Calculated properties

* SC16 GaAs in Pa-3, +3% biaxial strain in the (111) plane: Tersoff (force field) energy relative to the unstrained cell -3.545 meV/atom, mean in-plane stress, positive in tension 4.360 GPa
* orthorhombic Sr2PbO4 in Pbam, No. 55, +1.5% strain along [100], no Poisson relaxation: PET-OMat-S (machine-learned potential) energy relative to the unstrained cell 1.928 meV/atom, uniaxial stress, positive in tension 2.477 GPa
* TaNbCN in R3m, +1% biaxial strain in the (10-10) plane: PET-OMat-S (machine-learned potential) energy relative to the unstrained cell 3.600 meV/atom, mean in-plane stress, positive in tension 5.012 GPa
* orthorhombic Pb2AlNbO6 in Pmm2, No. 25, (001) in-plane biaxial strain of +1.5%, no out-of-plane cell relaxation: LDA (remark: doubtful) energy relative to the unstrained cell 6.596 meV/atom
* trigonal Mg2GeO4 in P-3m1, No. 164, -1% isotropic strain within the (0001) plane: PBE energy relative to the unstrained cell 1.785 meV/atom, mean in-plane stress, positive in tension -2.222 GPa
* cubic perovskite LaAlO3, (001) in-plane biaxial strain of +1%, no out-of-plane cell relaxation: PBEsol energy relative to the unstrained cell 3.121 meV/atom, mean in-plane stress, positive in tension 4.684 GPa
* monoclinic SiGe5N8 in Pm, No. 6, +3% isotropic strain within the (001) plane: PET-OMat-S (machine-learned potential) energy relative to the unstrained cell 22.55 meV/atom, mean in-plane stress, positive in tension 9.483 GPa
* tetragonal ZrSiO4 in I4_1/amd, No. 141, -1.5% isotropic strain within the (001) plane: PET-OMat-S (machine-learned potential) energy relative to the unstrained cell 5.630 meV/atom, mean in-plane stress, positive in tension -5.529 GPa
* wurtzite AlAs in P63mc, -1.5% biaxial strain in the (0001) plane: GFN1-xTB (tight binding) energy relative to the unstrained cell 4.357 meV/atom, mean in-plane stress, positive in tension -2.203 GPa
* monoclinic CdCu3O4 in Pm, No. 6, (001) in-plane biaxial strain of +3.6%, no out-of-plane cell relaxation: PET-OMat-S (machine-learned potential) energy relative to the unstrained cell 20.93 meV/atom, mean in-plane stress, positive in tension 6.965 GPa
* orthorhombic Pb2ZrTiO6 in Amm2, No. 38, ε_[100] = +1%, uniaxial: SevenNet-l3i5 (machine-learned potential) energy relative to the unstrained cell 0.452 meV/atom, uniaxial stress, positive in tension 1.024 GPa
* InSc2AlO6 in R3, +1.5% biaxial strain in the (0001) plane, other dimensions held: LAK (remark: doubtful: it includes the strain energy of another functional's geometry) energy relative to the unstrained cell -19.26 meV/atom
* orthorhombic TiCoIrAl in Pmmm, No. 47, -1% isotropic strain within the (010) plane: PBE (remark: doubtful) energy relative to the unstrained cell 3.272 meV/atom
* CoNiSn2 in Pmm2, +2.4% uniaxial strain along [100]: MACE-MPA-0 (machine-learned potential) (remark: doubtful: it relaxed to a cell whose proportions differ from the given one's by over 8%) energy relative to the unstrained cell 0.677 meV/atom, uniaxial stress, positive in tension 0.568 GPa
* tetragonal LaB12Pb in P4/mmm, No. 123, -2% isotropic strain within the (001) plane: PET-MAD-S 1.6 (machine-learned potential) energy relative to the unstrained cell 9.979 meV/atom, mean in-plane stress, positive in tension -7.828 GPa
* marcasite-type RuSb2, -2.4% isotropic strain within the (001) plane: PET-MAD-S 1.6+D3(BJ) (machine-learned potential) energy relative to the unstrained cell 27.73 meV/atom, mean in-plane stress, positive in tension -9.098 GPa
* In2GeSiO7 in Cm, -1% uniaxial strain along [010]: PBEsol energy relative to the unstrained cell 0.399 meV/atom, uniaxial stress, positive in tension -1.046 GPa
* monoclinic K4NaCl5 in C2/m, No. 12, +2% isotropic strain within the (001) plane: SevenNet-l3i5+D3(BJ) (machine-learned potential) energy relative to the unstrained cell 2.569 meV/atom, mean in-plane stress, positive in tension 0.696 GPa
* rhombohedral In4Ga3PAs6 in R3m, No. 160, ε_[0001] = -0.5%, uniaxial: r²SCAN energy relative to the unstrained cell 0.258 meV/atom, uniaxial stress, positive in tension -0.598 GPa
* tetragonal Sr2ZrRuO6 in I4/m, No. 87, +3% isotropic strain within the (001) plane: MACE-MPA-0 (machine-learned potential) energy relative to the unstrained cell 18.89 meV/atom, mean in-plane stress, positive in tension 7.294 GPa
* CuAu-ordered InGaSb2 in P-4m2, No. 115, ε_[110] = -2%, uniaxial: PET-OMat-S (machine-learned potential) energy relative to the unstrained cell 1.484 meV/atom, uniaxial stress, positive in tension -0.716 GPa
* trigonal Zn3In2S6 in P3m1, No. 156, +3.6% isotropic strain within the (0001) plane: LDA energy relative to the unstrained cell 18.54 meV/atom, mean in-plane stress, positive in tension 3.884 GPa
* Hf4N3 in I4/mmm, -0.75% uniaxial strain along [001]: PET-OMat-S (machine-learned potential) energy relative to the unstrained cell 0.859 meV/atom, uniaxial stress, positive in tension -2.710 GPa
* half-Heusler YPdBi in F-43m, +3% uniaxial strain along [110]: r²SCAN energy relative to the unstrained cell 7.329 meV/atom, uniaxial stress, positive in tension 3.163 GPa
* trigonal Ge2SeTe in P3m1, No. 156, ε_[11-20] = -0.75%, uniaxial: PBEsol energy relative to the unstrained cell 0.345 meV/atom, uniaxial stress, positive in tension -0.571 GPa
* In4GaAlN6 in Cm, +2% uniaxial strain along [001], other dimensions held: GFN1-xTB (tight binding) energy relative to the unstrained cell 2.356 meV/atom, uniaxial stress, positive in tension 2.370 GPa
* orthorhombic Ba2ZnSb2 in Ibam, No. 72, +0.5% isotropic strain within the (001) plane: PBE energy relative to the unstrained cell 0.449 meV/atom, mean in-plane stress, positive in tension 0.394 GPa
* ferroelectric orthorhombic HfO2, +3% isotropic strain within the (001) plane: PBE energy relative to the unstrained cell 23.39 meV/atom, mean in-plane stress, positive in tension 9.639 GPa
* In2Ge2O7 in Fd-3m, -1% biaxial strain in the (110) plane: r²SCAN energy relative to the unstrained cell 2.435 meV/atom, mean in-plane stress, positive in tension -3.774 GPa
* erniggliite (Tl2As2SnS6), +1.2% isotropic strain within the (0001) plane: PET-OMAD-S (machine-learned potential) energy relative to the unstrained cell 2.064 meV/atom, mean in-plane stress, positive in tension 1.096 GPa
* WC-type NbN in P-6m2, +0.5% uniaxial strain along [0001]: MACE-MPA-0 (machine-learned potential) energy relative to the unstrained cell 0.554 meV/atom, uniaxial stress, positive in tension 3.262 GPa
* tetragonal Al4P2AsSb in P-42m, No. 111, ε_[110] = -1.2%, uniaxial: PBE+D3 energy relative to the unstrained cell 1.163 meV/atom, uniaxial stress, positive in tension -1.313 GPa